First-principles data

optB88-vdW//rev-vdW-DF2 run on reaction 13/4 [AlCl3]2(g) + TiI4(g) + 13/2 H2(g) → Al3Ti(s) + 13/4 AlCl2I(g) + 1/4 AlI3(g) + 13 HCl(g) (remark: this method missed its lab check, putting depositions too far uphill) finished: E_elec(products) − E_elec(reactants) = 17.67 eV, free energy change of the reaction at 200 °C, 1 bar of each gas = 13.23 eV, free energy change of the reaction at 300 °C, 1 bar of each gas = 12.34 eV, free energy change of the reaction at 400 °C, 1 bar of each gas = 11.46 eV
rev-vdW-DF2 run on reaction Ru(C2H5)Cp(CO)2(g) + 16 N2O(g) → Ru(s) + 9 CO2(g) + 5 H2(g) + 16 N2(g) (remark: this method missed its lab check, putting depositions too far uphill) finished: E_elec(products) − E_elec(reactants) = -36.58 eV, free energy change of the reaction at 200 °C, 1 bar of each gas = -46.62 eV, free energy change of the reaction at 300 °C, 1 bar of each gas = -48.38 eV, free energy change of the reaction at 400 °C, 1 bar of each gas = -50.19 eV
RPBE//rev-vdW-DF2 run on the reaction Pt(CH3)2(cod)(g) + SiH2I2(g) → PtSi(s) + 4 C2H2(g) + 3 H2(g) + 2 CH3(g) + 2 I(g), cod: 1,5-cyclooctadiene (remark: this method missed its lab check, putting depositions too far uphill) finished: E_elec(products) − E_elec(reactants) = 13.64 eV, free energy change of the reaction at 200 °C, 1 bar of each gas = 6.32 eV, free energy change of the reaction at 300 °C, 1 bar of each gas = 5.02 eV, free energy change of the reaction at 400 °C, 1 bar of each gas = 3.70 eV
r2SCAN+rVV10//rev-vdW-DF2 run on the reaction Rh(acac)(CO)2(g) + 2 Al(CH3)2Cl(g) → RhAl(s) + Al(CH3)Cl2(g) + CH3CCC(CH3)O(g) + C2H2(g) + 3 CO(g) + 4 H2(g), acac: acetylacetonate (remark: this method missed its lab check, putting depositions too far uphill) finished: E_elec(products) − E_elec(reactants) = 7.14 eV, free energy change of the reaction at 200 °C, 1 bar of each gas = 1.79 eV, free energy change of the reaction at 300 °C, 1 bar of each gas = 0.88 eV, free energy change of the reaction at 400 °C, 1 bar of each gas = -0.04 eV
r2SCAN+rVV10//rev-vdW-DF2 run on reaction 2 MoOF4(g) + 3/2 N2H4(g) → Mo(s) + MoO2F2(g) + 3/2 N2(g) + 6 HF(g) (remark: this method missed its lab check, putting depositions too far uphill) finished: E_elec(products) − E_elec(reactants) = 2.17 eV, free energy change of the reaction at 200 °C, 1 bar of each gas = -1.50 eV, free energy change of the reaction at 300 °C, 1 bar of each gas = -2.19 eV, free energy change of the reaction at 400 °C, 1 bar of each gas = -2.89 eV
RPBE//rev-vdW-DF2 run on reaction 2 Ru(chd)(CO)3(g) + 3 SiH4(g) → Ru2Si3(s) + 2 C6H6(g) + 6 CO(g) + 8 H2(g), chd: 1,3-cyclohexadiene (remark: this method missed its lab check, putting depositions too far uphill) finished: E_elec(products) − E_elec(reactants) = 1.34 eV, free energy change of the reaction at 200 °C, 1 bar of each gas = -6.27 eV, free energy change of the reaction at 300 °C, 1 bar of each gas = -7.66 eV, free energy change of the reaction at 400 °C, 1 bar of each gas = -9.05 eV
r2SCAN+rVV10//rev-vdW-DF2 run on the reaction Ir(C2H4)2Cp(g) + 5/4 (CH3)3CNH2(g) → Ir(s) + 51/8 C2H4(g) + 5/4 HCN(g) (remark: this method missed its lab check, putting depositions too far uphill) finished: E_elec(products) − E_elec(reactants) = 5.56 eV, free energy change of the reaction at 200 °C, 1 bar of each gas = 0.84 eV, free energy change of the reaction at 300 °C, 1 bar of each gas = -0.03 eV, free energy change of the reaction at 400 °C, 1 bar of each gas = -0.90 eV
r2SCAN+rVV10//rev-vdW-DF2 run on reaction 3 MoCl4(g) + SiHCl3(g) + 7 H2(g) → Mo3Si(s) + 15 HCl(g) (remark: this method missed its lab check, putting depositions too far uphill) finished: E_elec(products) − E_elec(reactants) = 3.48 eV, free energy change of the reaction at 200 °C, 1 bar of each gas = 1.12 eV, free energy change of the reaction at 300 °C, 1 bar of each gas = 0.62 eV, free energy change of the reaction at 400 °C, 1 bar of each gas = 0.13 eV